First-principles data

With optB88-vdW//rev-vdW-DF2, we obtain for adsorbed SiF on the Co/Si-terminated (110) surface of CoSi2 (cell cross-section 1.21 nm^2) (remark: not checked against measurements; at best metastable in rev-vdW-DF2) a mean formation energy per adsorbate (12.4 per nm², against HF(g), SiH4(g) and H2(g)) of -1.44 eV.

Calculations on an In atom (bonded to 5 O and 1 H; to 6 O without the defect; 2.19 Å from the defect) at an O vacancy holding two H (charge 0; as two H on metals; the missing O was bonded to 1 In and 2 Ga; nearest metals Ga at 1.6 Å, In at 2.2 Å, Ga at 2.5 Å, Zn at 2.9 Å and Ga at 3.6 Å) in low-density amorphous structure of InGaZnO4 at 5.53 grams per cubic centimetre with r2SCAN (remark: not checked against measurements; a learned potential made the glass; with the core hole its sign may differ) yield an initial-state In 1s binding-energy shift (relative to its element's mean in the defect-free film) of -0.01 eV and an initial-state In 1s binding-energy shift (relative to the same atom without the defect) of 0.04 eV.

With HSE06+rVV10 on r²SCAN+rVV10 geometries, we obtain for single iridium adatom on suspended monolayer WSe2 (1H polytype) without defects (remark: not checked against measurements; a trap on the path costs more to leave) a barrier to pass through the sheet from where it lands of 1.37 eV.

With r2SCAN, we obtain for a Mg interstitial (Mg(i)) in bromellite (BeO) (remark: may be far off, from a poor partition) a Bader charge of the Mg atom (defect charge +2) of 1.72 e.

Calculations on Rh_3 on α-cristobalite SiO2(101) with 4.9 Cl/nm² (lowest-energy flat-lying configuration) with r²SCAN+rVV10 (remark: the flat form may be barely stable, or a saddle) yield a shortest Rh-Rh distance within the cluster of 2.36 Å, a shortest distance to a surface Cl atom of 2.45 Å, a net Bader charge on the cluster of 0.02 e, a net Hirshfeld spin moment on the cluster of 3.0 μB and an adhesion energy against the free cluster frozen in this shape (positive if bound) of 1.24 eV.

Calculations on the elementary step cyclo[C(CC)CHCHCHCHCH]* → cyclo[C(CC)CCHCHCHCH]* + H* on the Ru(10-15) surface with rev-vdW-DF2 (remark: not checked against measurements) yield a reaction energy (each species adsorbed separately) of 0.04 eV.

Calculations on the gas-phase reaction CoCp(CO) + cyclo[NHSiH2NHSiH2] → CoH(cyclo[NSiH2NHSiH2])Cp(CO) (second reactant: a molecular model of a silazane ring of two Si; surface modeled: silicon nitride) with ωB97X-D3(BJ) yield a Hirshfeld charge on the Co in the product of 0.12 e.

Calculations on interstitial Mo in organosilicate glass (SiCOH) with a CH3/Si ratio of 2/3 (net charge 0, mean of the cells) with HSE06 on r²SCAN geometries (remark: not checked against measurements; the glass is a bond-switching model; a saddle is unconfirmed; an electronic state is unsure) yield a barrier to migrate 10 Å from its lowest site of 2.21 eV.

With rev-vdW-DF2//r²SCAN+rVV10, we obtain for HfCl4 adsorbed on β-Si3N4(0001) (surface groups per nm²: 6.0 Si-H, 6.0 NH) (simulation cell cross-section 1.50 nm²) (remark: not checked against measurements) a molecular adsorption energy (negative if bound) of -0.56 eV.

With PBE0-D3(BJ)//ωB97X-D3(BJ), we obtain for the gas-phase ion-pair formation e⁻ + ZrCl3(Me-amd) → ZrCl3⁺ + Me-amd⁻ + e⁻ (Me-amd: N,N'-dimethylacetamidinato) (remark: not checked against measurements) a thermochemical threshold energy at 0 K of 10.88 eV.

With harmonic transition-state theory on RPBE//rev-vdW-DF2, we obtain for the reaction Mo(NH2)I4* → Mo(NH)I4* + H* on Mo/N-terminated β-Mo2N(001) a log10 of the forward rate constant in s⁻¹ (200 °C) of 2.2, a log10 of the forward rate constant in s⁻¹ (300 °C) of 4.2 and a log10 of the forward rate constant in s⁻¹ (400 °C) of 5.6.

With PW6B95-D3(BJ)//ωB97X-D3(BJ), we obtain for the gas-phase silylation reaction MoOCl3 + Si2H6 → MoO(SiH3)Cl2 + SiH3Cl (remark: not checked against measurements) a reaction enthalpy at 298 K of -26.5 kJ/mol.

With rev-vdW-DF2, we obtain for COOH adsorbed on Pt(111) (remark: this method missed its lab check) a formation energy (against H2O(g), CH4(g) and H2(g)) of 1.35 eV.

Calculations on Al substituting for Cu at the asymmetric 37° grain boundary (-4 -3 5)/(-1 0 1) in θ-CuAl2 (most stable configuration found, antisite areal density 6.94 nm⁻²) with r²SCAN + Landauer transport (remark: this method missed its lab check on pure metals' clean boundaries; a lower structure may exist) yield a specific resistance of 0.638 fΩ m², a mean electron reflection probability (incident from the (-4 -3 5) grain) of 38.3 %, a mean electron reflection probability (incident from the (-1 0 1) grain) of 38.6 % and a Landauer conductance per area of 0.6024 ×10¹⁵ S/m².

With rev-vdW-DF2//r²SCAN+rVV10, we obtain for C2H4/hydroxylated α-Al2O3(0001), bridging OH density 15.3 nm⁻² (adsorbed without dissociation, 0.73/nm²) (remark: not checked against measurements) an adsorption energy (negative if bound) of -0.28 eV.

With harmonic transition-state theory on r²SCAN+rVV10//rev-vdW-DF2, we obtain for the surface reaction Si3H8* → SiH3SiHSiH3* + H* on the Ni-terminated δ-Ni2Si(100) surface (axes b < a < c) (remark: the same calculation in rev-vdW-DF2 missed its lab check on barriers; a bond is so stretched that an adsorbate may be little more than its pieces; the barrier may be too low, as DFT didn't follow the whole path; it probably has a faster way to split) a log10 of the backward rate constant in s⁻¹ (300 °C, per site at unit coverages) of 0.6.

Calculations on polar orthorhombic (Pca21) HfO2 with Gd on 6.25% of the cation sites, Sc on 6.25% of the cation sites and compensating vacancies on 3.12% of the O sites (stress-free, one quasi-random Hf28Gd2Sc2O62 cell, uniform polarization reversal through the tetragonal structure) with HSE06 on r²SCAN+rVV10 geometries (remark: 4f levels left out) yield a calculated band gap (at the transition state) of 5.64 eV.

With HSE06 on r²SCAN+rVV10 geometries, we obtain for wurtzite-structure Al0.67Sc0.33N with 16.7% of its cation sites occupied by B ((0001) thin film, -2% epitaxial strain, one Al24Sc16B8N48 SQS supercell, lowest unconstrained path found for ferroelectric switching of 48 f.u.) a calculated band gap (at the transition state) of 3.38 eV.

Calculations on calcium-doped Hf0.5Zr0.5O2 in the polar Pca2_1 phase, Ca on 3.12% of cation sites with compensating V_O on 1.56% of O sites (ε = +2% (biaxial), (001) film, Zr16Hf15CaO63 SQS supercell, uniform P reversal along the tetragonal-mediated path) with PBEsol (remark: not checked against measurements; the tetragonal structure is no minimum here, so the path may pass by others) yield an energy of the reversed state relative to the start, with the dopants left in place of 11.9 meV per formula unit and a spontaneous polarization (half the charge switched along c) of 42.9 μC/cm².

With HSE06 on r²SCAN geometries, we obtain for an O atom (neighbours Ga at 1.84 Å (which has 4 O), Zn at 1.90 Å (3 O), Zn at 1.93 Å (4 O); 2.9 Å from the defect) at an O vacancy (charge +1; the missing O was bonded to 1 Ga and 2 Zn; nearest metals Ga at 1.6 Å, Zn at 1.9 Å, Zn at 1.9 Å, Zn at 3.4 Å and Zn at 3.5 Å) in a-Ga-Zn-O (cation ratio Ga:Zn = 1:1) (remark: a learned potential made the glass; this form is never the stable one in HSE06) a net s spin on the atom (in its PAW sphere) of 0.006 electrons and a net p spin on the atom (in its PAW sphere) of 0.028 electrons.

With HSE06, we obtain for B on Si's site next to In on Si's site in diamond cubic Si [Fd-3m] (net spin 1 μB at charge -1 and 0 μB at charge -2) (remark: the pair isn't bound at some charges; such values missed their lab check) a relaxation energy (charge -1, from the geometry of charge -2) of 0.14 eV, a Huang Rhys factor (charge -1, from the geometry of charge -2) of 5.9, an effective phonon energy (charge -1, along the -1/-2 configuration coordinate) of 23 meV, a relaxation energy (charge -2, from the geometry of charge -1) of 0.17 eV, a Huang Rhys factor (charge -2, from the geometry of charge -1) of 6.0 and an effective phonon energy (charge -2, along the -1/-2 configuration coordinate) of 29 meV.

Calculations on the surface reaction CH2* → CH* + H* on the Si-terminated IrSi(011) surface (axes b < a < c) with RPBE//rev-vdW-DF2 (remark: not checked against measurements) yield a reaction energy (each species adsorbed separately) of 0.85 eV.

Calculations on gaseous SeH(NEt2) with PBE0-D3(BJ) yield a Se-H distance (centre to ligand) of 1.487 Å, a Se-N distance (centre to ligand) of 1.846 Å, an intrinsic atomic orbital charge on the central Se of 0.14 e and a Bader charge on the central Se of 0.45 e.

With r²SCAN+rVV10, we obtain for an isolated slab with 8 metal-atom layers built from bulk P21/c HfO2 in the (-101) orientation (biaxially strained by +3%, no adsorbates) (remark: not checked against measurements) a mean bond length of O bound to 2 cations (at the surface) of 2.01 Å, a mean Bader charge of O bound to 2 cations (at the surface) of -1.30 e, a mean bond length of O bound to 3 cations (at the surface) of 2.11 Å and a mean Bader charge of O bound to 3 cations (at the surface) of -1.31 e.

Calculations on the gas-phase reaction Rh(acac)(cod) → Rh(CH3)(cod) + CH3C(O)CHCO (acac: acetylacetonate, cod: 1,5-cyclooctadiene) with optB88-vdW//PBE0-D3(BJ) (remark: the same calculation in ωB97M-V missed its lab check on main-group barriers; the saddle lies below the separated products; a bond opens before this saddle, over an unknown barrier) yield an activation enthalpy at 298 K (one step) of 148.4 kJ/mol.

With r²SCAN+rVV10, we obtain for the etch step *AgCl + *Cl → AgCl2(g) (the Ag is an adatom, and takes Cl from the terrace) on Ag(111) with 0.9 Cl/nm² on the terrace (1.15 nm^2 surface supercell) (remark: not checked against measurements; the saddle may be that of another motion) an activation barrier of 0.06 eV and a reverse barrier (from the adsorbed products) of 0.06 eV.

With PBE0-D3(BJ), we obtain for gaseous Hf(OH)(OMe)3 a shortest Hf-O distance (centre to ligand) of 1.913 Å, a longest Hf-O distance (centre to ligand) of 1.934 Å, an intrinsic atomic orbital charge on the central Hf of 1.60 e and a Bader charge on the central Hf of 2.70 e.

Calculations on the K + Hg system (two neutral atoms in free space) (ΔE = E_pair − ΣE_atom, lowest electronic state identified) with scalar-relativistic CCSD(T) (remark: not checked against measurements; less sure, as one determinant describes the pair poorly) yield an interaction energy (0.5 Å apart) of 2105.1 eV.

Calculations on a-In-Ga-Zn-O (In:Ga:Zn = 1:4:1) containing an H_i defect (averaged over sites) with HSE06 (remark: a learned potential made the glass; not checked against measurements; some of its traps are shallow in r2SCAN, and may ionise in a larger cell) yield an energy as a hydroxyl beside two trapped electrons less that as a hydride (charge -1) of -0.36 eV.

With RPBE, we obtain for O diffusion along the Σ9 (114)[1-10] symmetric tilt grain boundary in bcc Mo (remark: the same calculation in r2SCAN missed its lab check) a segregation energy from its most stable site in bulk Mo (negative if bound) of -2.30 eV.

With r²SCAN ΔSCF, we obtain for the O atom (of those within 4 Å) whose 1s level changes most at an O vacancy holding one H (charge -1; with two electrons trapped on metals) in a-In-Zn-O (cation ratio In:Zn = 1:5) (remark: not checked against measurements; a learned potential made the glass; without the cell's charged background, about 0.2 eV higher per unit of positive charge; most sites may ionize in a larger cell; most sites are probably less stable than at charge +1) a core-level O 1s binding-energy shift (relative to its element's mean in the defect-free film, mean over 5 sites) of -0.40 eV, a core-level O 1s binding-energy shift (relative to its element's mean in the defect-free film, lowest of 5 sites) of -0.79 eV and a core-level O 1s binding-energy shift (relative to its element's mean in the defect-free film, highest of 5 sites) of -0.11 eV.

With r²SCAN+rVV10, we obtain for SiPh(OMe)3 adsorbed on Si0.5Ge0.5(100)-(2×1), with one H on each dimer atom (adsorbed without dissociation, 0.41/nm²) (remark: not checked against measurements; one random arrangement of the alloy) an adsorption energy (negative if bound) of -0.54 eV.